Calculated properties

When a C atom (bonded to 3 H and C; one of 4 alike) of intact adsorbed SiH3(NiPr2) on bare Cu(111) (coverage 1.14 per nm²) is calculated with r2SCAN ΔSCF on r2SCAN+rVV10 geometries (remark: not checked against measurements; at best metastable, as a reacted form is lower; the hole is probably overscreened in this small cell), the vacuum-referenced C 1s binding-energy shift (work function of the adsorbate-free surface added) vs. gas-phase SiH3(NiPr2) (C bonded to 3 H and C) is -0.91 eV and the C 1s final-state shift vs. C bonded to 3 H and one C in gas-phase SiH3(NiPr2) after addition of the adsorbate-free substrate's work function is -1.91 eV.
When the reaction O-H* + SiMe3(OMe) + MeNH2 → O-SiMe3* + MeOH + MeNH2 (first ligand exchange) on α-cristobalite SiO2(101) surface with a single-silanol density of 4.9 nm⁻² (1.63 nm² simulation cell) is calculated with ωB97M-V//r2SCAN+rVV10 with a CCSD(T) cluster correction (remark: r2SCAN+rVV10 missed its lab check on barriers; the saddle may be that of another motion), the activation energy from the adsorbed state is 1.19 eV, the ΔE‡ measured from the infinitely separated reactants is -0.41 eV, the energy barrier of the reverse surface reaction, from adsorbed products is 1.11 eV and the overall energy barrier including desorption (largest rise from any state to a later one) is 1.33 eV.
When gold on the hafnium site in baddeleyite-type hafnium(IV) oxide (charge -2, spin 1/2, about C1 symmetry, nucleus: O with 4 Hf at 2.10 to 2.29 Å, 4.47 Å from the atom with the most spin) is calculated with PBEsol on HSE06 geometries, the isotropic ¹⁷O hyperfine constant A_iso is -5.95 MHz, the b(¹⁷O) in A∥ = a + 2b is -2.17 MHz, the ¹⁷O CQ is -0.66 MHz and the N↑ − N↓ in the atom's Voronoi cell is 0.014 electrons.
When the MnP-type NiSi(010)/12.3 C atoms per nm²/MnP-type NiSi(010) junction (stacking from bottom to top, close-packed rows parallel) is calculated with DFT-PBEsol (remark: the same calculation in r2SCAN missed its lab check; an idealized interface; the parted faces rebuild; a lower structure may exist), the lowest work of separation over all cuts is 2.75 J/m2.
We ran r2SCAN+rVV10 on antipolar orthorhombic (Pbca) HfO2 with Zr on 75% of the cation sites (stress-free, one quasi-random Zr24Hf8O64 cell) and found that its min(apc, bpc, cpc) is 5.022 angstrom, its middle pseudocubic lattice parameter is 5.074 angstrom and its longest edge of the pseudocubic cell is 5.250 angstrom.
We ran RPBE//rev-vdW-DF2 on the reaction Rh(acac)* + H* → Rh* + Hacac* on Rh(211) (Hacac: acetylacetone (enol), acac: acetylacetonate) (remark: this method puts whole depositions too far uphill) and found that its ΔEr (each adsorbed species calculated separately) is 0.16 eV.
We ran ωB97M-V//r2SCAN+rVV10 on HCl adsorbate on bixbyite Y2O3(111) bearing 9.3 F per nm² from fluorination (coverage 0.52 per nm², reacted: split into Cl (on Y) and H (on O), 1 Cl-H bond opened) (remark: not checked against measurements; one of several forms of this termination; other products may be lower) and found that its reactive adsorption energy relative to the gas-phase molecule (negative = exothermic) is -1.70 eV.
When the aqueous reaction HF + [BF(OH)3]⁻ → H2O + [BF2(OH)2]⁻ (undissociated molecules at 1 mol/L in pure water, no explicit solvent) is calculated with DLPNO-CCSD(T)/CBS//B3LYP-D4 plus ωB97M-V/SMD solvation (remark: ωB97M-V favors borates' fluorination far too much, to judge by measurements; the continuum hydrates HF too weakly), the ΔrG(25 °C) is -53.7 kJ/mol.
When the gas-phase dissociative ionization e⁻ + WO2(NH2)2 → WO2(NH2)⁺ + NH2 + 2 e⁻ is calculated with PBE0-D3(BJ)//ωB97X-D3(BJ) (remark: not checked against measurements), the Eth (thermochemical, 0 K) is 12.91 eV.
When the reaction Si2H6(g) → SiH3* + SiH3* (dissociative adsorption; SiH3 goes to the Ge atom and SiH3 to the Si atom) at neighbouring atoms of two dimers in one row (bare Si and bare Ge) on otherwise H-saturated Si(001)(2×1) (2.36 nm² simulation cell) is calculated with HSE06-D3(BJ)//r2SCAN+rVV10 (remark: not checked against measurements), the binding energy before reaction (negative if bound) is -0.66 eV and the overall reaction energy, from the separated reactants to the product is -2.81 eV.
We ran HSE06 on r2SCAN geometries on the recoil ejection of SiF2 from the surface of Si(100)-(2×1), with one H on each dimer atom, then modified (added HF: 1.7 per nm²) (kick along the outward normal to the group SiF2 as a whole, which has 2 Si-Si bonds to the surface and whose Si lies 1.38 Å below the highest atom, 1.18 nm² cell at 0 K) (remark: the same calculation in r2SCAN missed its lab check on differences between elements' cohesive energies) and found that its energy cost of removing a neutral SiF2 group with both fragment and surface held rigid is 3.57 eV.
We ran optB86b-vdW on a 4-layer stack of WSe2 in AbA CaC AbA BaB stacking (sites lettered from the bottom, anions in capitals) (remark: not checked against measurements) and found that its separation of the closest atomic planes of layers 1 and 2 (numbered bottom to top) is 3.200 angstrom, its separation of the closest atomic planes of layers 2 and 3 (numbered bottom to top) is 3.200 angstrom and its separation of the closest atomic planes of layers 3 and 4 (numbered bottom to top) is 3.189 angstrom.
When the removal of one surface atom as TiCl4(g) on rearranged form of bare C54-TiSi2(001), after adsorbing 11.5 Cl per nm² (1.57 nm² cell) is calculated with RPBE//r2SCAN+rVV10 (remark: not checked against measurements; a rebuilt layer, which a real surface needn't reach; an upper bound), the ΔE_removal at the most favorable site found, with any ligands drawn from the surface is -0.62 eV.
When S at the Cu(111)/Ta-terminated rock-salt TaN(111) coincidence interface (A = 0.72 nm² per solute, coincidence lattice of 13:9 surface meshes, azimuthal rotation 13.9°, TaN strained by -2.3% and -2.3%) is calculated with DFT (r2SCAN) (remark: not checked against measurements; an idealized interface, with no sites tried inside the TaN; the partner has distorted), the energy change on moving the solute from a substitutional site in bulk Cu to the most stable segregation site is -1.08 eV.
We ran rev-vdW-DF2 on Ga in place of one Si atom 3.2 Å below the Si-terminated Mo3Si(110) surface and found that its signed vertical distance of Ga above the clean slab's top atoms is -3.22 angstrom, its Ga displacement from the ideal lattice site is 0.01 angstrom, its r(Ga–nearest Mo) is 2.67 angstrom, its net charge on gallium (Bader partitioning) is -0.23 e and its maximum host-atom displacement is 0.04 angstrom.
We ran DFT (r2SCAN) on La/Ta co-substituted Pca2₁ HfO2 (La on 6.25% of cation sites, Ta on 6.25% of cation sites) ((001) growth plane, 0% biaxial strain, disorder represented by a single quasi-random Hf28La2Ta2O64 supercell) (remark: not checked against measurements) and found that its average low-frequency dielectric constant at constant strain is 23.8, its static dielectric constant perpendicular to the film plane at constant strain is 24.3, its ε∞ (mean) is 4.76, its static dielectric tensor component ε11 at fixed strain, with 1 along the long axis a is 20.7, its κ along b (static, fixed strain) is 26.4 and its static dielectric constant along the polar c axis at fixed strain is 24.3.